According to r²SCAN shifted to the HSE06 gap, DyTmAg2Se4 (Cmm2) has a refractive index n (λ → ∞) of 2.75, an optical dielectric constant of 7.56, a refractive index n (λ = 589 nm) of 3.06, a long-wavelength refractive-index anisotropy of 0.076, a 589 nm birefringence of 0.044 and an E$_{onset}$ (direct absorption, α = 1/μm) of 2.36 eV.